DFT results

CsNaTe2 (space group P6_3/mmc)
functional: r2SCAN+rVV10
E_f: -0.89 eV per atom

LiCuAl2 (space group Cmcm), spin-restricted
functional: r²SCAN
E_f: -0.20 eV per atom